Relaxed structures from a DFT study of CH3NCH2 adsorbed on Al-terminated Al3Ti(110) precovered with 8.6 C per nm²

They can include metastable forms and reference structures, such as a clean host or a free molecule. Learned potentials proposed many of the starting structures, and made any amorphous part.

A slab (Al66C14H5NTi18), relaxed in rev-vdW-DF2 with the first 48 atoms held:
104
Lattice="10.842 0 0 -2.7105 12.9145 0 0 0 25" pbc="T T F"
Al 1.355 2.152 6
Al 4.066 2.152 6
Al 6.776 2.152 6
Al 9.487 2.152 6
Al -1.355 6.457 6
Al 1.355 6.457 6
Al 4.066 6.457 6
Al 6.776 6.457 6
Al -1.355 10.762 6
Al 1.355 10.762 6
Al 4.066 10.762 6
Al 6.776 10.762 6
Al 0 0 7.355
Ti 2.711 0 7.355
Al 5.421 0 7.355
Ti 8.132 0 7.355
Ti 0 4.305 7.355
Al 2.71 4.305 7.355
Ti 5.421 4.305 7.355
Al 8.132 4.305 7.355
Al 0 8.61 7.355
Ti 2.711 8.61 7.355
Al 5.421 8.61 7.355
Ti 8.131 8.61 7.355
Al 1.355 2.152 8.71
Al 4.066 2.152 8.71
Al 6.776 2.152 8.71
Al 9.487 2.152 8.71
Al -1.355 6.457 8.71
Al 1.355 6.457 8.71
Al 4.066 6.457 8.71
Al 6.776 6.457 8.71
Al -1.355 10.762 8.71
Al 1.355 10.762 8.71
Al 4.066 10.762 8.71
Al 6.776 10.762 8.71
Ti 0 0 10.066
Al 2.711 0 10.066
Ti 5.421 0 10.066
Al 8.132 0 10.066
Al 0 4.305 10.066
Ti 2.71 4.305 10.066
Al 5.421 4.305 10.066
Ti 8.132 4.305 10.066
Ti 0 8.61 10.066
Al 2.711 8.61 10.066
Ti 5.421 8.61 10.066
Al 8.131 8.61 10.066
Al -1.314 10.755 11.221
Al 6.766 2.177 11.323
Al 6.726 6.469 11.294
Al 4.078 10.8 11.27
Al 6.814 10.77 11.321
Al 9.51 2.137 11.408
Al 1.366 6.429 11.379
Al 1.39 10.719 11.363
Al 1.429 2.171 11.451
Al 9.412 6.449 11.456
Al 4.041 6.526 11.489
Al 4.138 2.017 11.641
Ti 2.737 8.715 12.682
Ti 0.066 12.645 12.722
Al 2.846 4.164 12.809
Ti 0.086 4.385 12.773
Ti 5.59 4.404 12.78
Ti 8.224 8.749 12.801
Al 5.487 9.069 12.802
Ti 5.773 12.879 12.838
Al 2.745 12.31 13.154
Al 8.212 3.705 13.289
Al -0.032 9.376 13.269
Al 8.259 11.694 13.4
C 9.023 1.844 13.515
C 1.343 3.009 13.555
C 1.177 11.037 13.579
C 9.361 5.29 13.732
Al 7.613 6.254 13.7
Al 0.103 1.5 13.906
Al 2.212 6.399 13.945
Al -0.4 6.904 13.882
C 6.706 7.958 14.127
C 6.369 3.258 14.238
C 3.97 5.369 14.233
C 1.508 0.123 14.298
C 1.167 8.048 14.28
C 4.002 9.177 14.289
C -1.772 9.988 14.309
C 4.312 12.578 14.308
Al 2.744 1.83 14.376
Al 4.835 7.189 14.37
Al 7.265 1.558 14.546
Al 5.013 10.835 14.887
Al 2.123 9.674 15.033
Al 4.56 3.605 15.113
Al -0.447 11.349 15.109
Al 7.328 9.551 15.233
N 1.876 10.475 16.623
C 0.628 11.226 16.792
H 0.849 12.274 17.108
H 3.618 9.848 17.631
H 0.016 10.794 17.615
C 2.693 10.421 17.816
H 2.983 11.437 18.157
H 2.163 9.937 18.661

A slab (Al66C14H5NTi18), relaxed in rev-vdW-DF2 with the first 48 atoms held:
104
Lattice="10.842 0 0 -2.7105 12.9145 0 0 0 25" pbc="T T F"
Al 1.355 2.152 6
Al 4.066 2.152 6
Al 6.776 2.152 6
Al 9.487 2.152 6
Al -1.355 6.457 6
Al 1.355 6.457 6
Al 4.066 6.457 6
Al 6.776 6.457 6
Al -1.355 10.762 6
Al 1.355 10.762 6
Al 4.066 10.762 6
Al 6.776 10.762 6
Al 0 0 7.355
Ti 2.711 0 7.355
Al 5.421 0 7.355
Ti 8.132 0 7.355
Ti 0 4.305 7.355
Al 2.71 4.305 7.355
Ti 5.421 4.305 7.355
Al 8.132 4.305 7.355
Al 0 8.61 7.355
Ti 2.711 8.61 7.355
Al 5.421 8.61 7.355
Ti 8.131 8.61 7.355
Al 1.355 2.152 8.71
Al 4.066 2.152 8.71
Al 6.776 2.152 8.71
Al 9.487 2.152 8.71
Al -1.355 6.457 8.71
Al 1.355 6.457 8.71
Al 4.066 6.457 8.71
Al 6.776 6.457 8.71
Al -1.355 10.762 8.71
Al 1.355 10.762 8.71
Al 4.066 10.762 8.71
Al 6.776 10.762 8.71
Ti 0 0 10.066
Al 2.711 0 10.066
Ti 5.421 0 10.066
Al 8.132 0 10.066
Al 0 4.305 10.066
Ti 2.71 4.305 10.066
Al 5.421 4.305 10.066
Ti 8.132 4.305 10.066
Ti 0 8.61 10.066
Al 2.711 8.61 10.066
Ti 5.421 8.61 10.066
Al 8.131 8.61 10.066
Al -1.361 10.745 11.236
Al 6.74 10.752 11.338
Al 1.409 2.128 11.377
Al 9.529 2.132 11.351
Al 6.789 2.151 11.351
Al 1.349 6.482 11.353
Al 6.793 6.487 11.352
Al 1.3 10.754 11.353
Al 4.077 10.803 11.364
Al 4.139 6.542 11.534
Al 9.473 6.48 11.533
C 4.106 4.333 11.583
Al 4.145 2.048 11.796
Ti -0.045 12.729 12.667
Ti 8.359 0.122 12.838
Ti 0.2 4.293 12.776
Ti 8.168 8.798 12.783
Ti 5.725 4.307 12.857
Ti 2.724 8.936 12.851
Al 5.509 8.932 12.887
Al 8.345 3.893 13.032
Al 2.576 12.438 13.05
C 1.601 5.603 13.197
Al 3.013 4.263 13.291
C 4.068 7.626 13.281
Al 8.14 11.832 13.307
C 8.861 2 13.381
Al -0.109 9.387 13.424
C 9.57 5.398 13.649
C 1.006 11.161 13.588
Al -0.071 1.605 13.776
Al 7.842 6.298 13.782
Al 0.129 6.711 14.002
Al 6.788 1.917 14.143
C 1.368 0.299 14.183
C 6.867 7.973 14.248
C -1.914 10.162 14.245
C 4.12 12.837 14.154
Al 5.39 6.603 14.289
Al 2.542 1.923 14.352
Al 2.735 6.687 14.393
C 1.284 8.249 14.473
Al 4.551 10.941 14.565
C 4.204 5.107 14.738
Al -0.667 11.538 15.069
Al 7.155 9.712 15.173
Al 1.918 10.066 15.181
Al 4.528 3.28 15.367
N 1.497 10.774 16.781
C 0.245 11.523 16.837
H 0.428 12.583 17.131
H -0.433 11.11 17.618
H 3.185 10.191 17.899
C 2.248 10.76 18.016
H 2.514 11.786 18.342
H 1.668 10.296 18.84

A slab (Al66C12Ti18), relaxed in rev-vdW-DF2 with the first 48 atoms held:
96
Lattice="10.842 0 0 -2.7105 12.9145 0 0 0 25" pbc="T T F"
Al 1.355 2.152 6
Al 4.066 2.152 6
Al 6.776 2.152 6
Al 9.487 2.152 6
Al -1.355 6.457 6
Al 1.355 6.457 6
Al 4.066 6.457 6
Al 6.776 6.457 6
Al -1.355 10.762 6
Al 1.355 10.762 6
Al 4.066 10.762 6
Al 6.776 10.762 6
Al 0 0 7.355
Ti 2.711 0 7.355
Al 5.421 0 7.355
Ti 8.132 0 7.355
Ti 0 4.305 7.355
Al 2.71 4.305 7.355
Ti 5.421 4.305 7.355
Al 8.132 4.305 7.355
Al 0 8.61 7.355
Ti 2.711 8.61 7.355
Al 5.421 8.61 7.355
Ti 8.131 8.61 7.355
Al 1.355 2.152 8.71
Al 4.066 2.152 8.71
Al 6.776 2.152 8.71
Al 9.487 2.152 8.71
Al -1.355 6.457 8.71
Al 1.355 6.457 8.71
Al 4.066 6.457 8.71
Al 6.776 6.457 8.71
Al -1.355 10.762 8.71
Al 1.355 10.762 8.71
Al 4.066 10.762 8.71
Al 6.776 10.762 8.71
Ti 0 0 10.066
Al 2.711 0 10.066
Ti 5.421 0 10.066
Al 8.132 0 10.066
Al 0 4.305 10.066
Ti 2.71 4.305 10.066
Al 5.421 4.305 10.066
Ti 8.132 4.305 10.066
Ti 0 8.61 10.066
Al 2.711 8.61 10.066
Ti 5.421 8.61 10.066
Al 8.131 8.61 10.066
Al -1.32 10.763 11.212
Al 6.769 2.178 11.324
Al 6.723 6.473 11.292
Al 1.394 10.732 11.304
Al 4.094 10.787 11.263
Al 6.821 10.752 11.334
Al 9.511 2.133 11.418
Al 1.361 6.438 11.383
Al 1.426 2.155 11.457
Al 9.415 6.449 11.473
Al 4.035 6.537 11.508
Al 4.138 2.025 11.627
Ti 2.695 8.783 12.711
Ti 0.108 12.633 12.68
Al 2.839 4.149 12.815
Ti 0.083 4.365 12.789
Ti 5.589 4.403 12.774
Ti 8.207 8.731 12.785
Al 5.448 9.038 12.82
Ti 5.825 12.856 12.875
Al -0.031 9.287 13.14
Al 2.786 12.27 13.098
Al 8.212 3.686 13.305
Al 8.324 11.681 13.42
C 9.037 1.828 13.523
C 1.339 2.961 13.547
C 1.22 10.954 13.461
Al 7.603 6.245 13.698
C 9.351 5.265 13.76
Al 0.14 1.414 13.913
Al 2.214 6.398 13.927
Al -0.429 6.868 13.947
C 6.688 7.95 14.133
C 6.368 3.244 14.226
C 3.989 5.391 14.207
C 1.137 8.013 14.297
C -1.748 9.947 14.272
C 4.316 12.554 14.317
C 1.645 0.067 14.364
Al 2.772 1.813 14.373
C 3.944 9.136 14.404
Al 7.256 1.537 14.537
Al 4.819 7.224 14.48
Al 4.975 10.803 14.925
Al -0.307 11.22 15.033
Al 4.567 3.612 15.109
Al 1.983 9.676 15.077
Al 7.336 9.55 15.22
